We ran DFT-r2SCAN on WP2 [Cmc21] (-1% biaxial strain in the (001) plane) and found that its maximum distance from P to its first-shell neighbors is 2.154 Å and its out-of-plane strain ε⊥ for the (001) orientation is 0.672 %.
We ran DFT-r2SCAN on Cs₂TeF₄Cl₂ [I4/mmm, no. 139] (remark: without LO-TO splitting) and found that its maximum zone-center phonon frequency (no LO-TO splitting) is 485 cm^-1.
When Ca₄Co [Pm3̄m, no. 221] is calculated with DFT-PBEsol, the average DOS within approximately ±0.4 eV of the Fermi level is 1.020 states/eV per atom.
When NiAs-type chromium(II) selenide is calculated with BEEF-vdW (remark: not the ground state), the lowest Γ-point phonon frequency excluding acoustic modes (imaginary reported as negative) is 118.4 cm^-1.